Simulation summary

Ca2SnO4 (space group Pbam), +3% (010) biaxial strain by PBEsol+D3(BJ) => calculated band gap Eg 2.45 eV; vs experiment: unstrained Ca2SnO4 (Pbam): band gap = 5.05 eV
Mo2FeGaN (space group P4/mmm), at the lattice parameters of Cr2FeGaN by r2SCAN => calculated band gap Eg 0.00 eV
Hg2Sn2S3Te (space group Cm) by SevenNet-0 (machine-learned potential) (remark: without LO-TO splitting) => ω_max(Γ) 249 1/cm
Pd7Cu (space group Fm-3m) by BEEF-vdW => calculated band gap Eg 0.00 eV
C6H18Cr2N12 (space group R-3) by optB86b-vdW => highest spin magnetic moment among all atomic sites 2.907 Bohr magnetons
Hf3PO (space group Cmcm) by r2SCAN => density of electronic states g(E) within roughly 0.2 eV on either side of the Fermi level 0.497 states/eV per atom, Hill shear modulus 90.18 GPa, Hill Young's modulus EH 232.0 GPa, Voigt-Reuss-Hill Poisson ratio ν_VRH 0.286, polycrystalline longitudinal sound velocity 4.891 km/s, isotropic aggregate VS 2.676 km/s
NiTaNb2W4 (space group C2/m) by PBEsol => atomic volume 15.8 Å³/atom
CrPtF6 (space group P-1), alternating spin-up and spin-down (010) planes by HISS => calculated band gap Eg 4.22 eV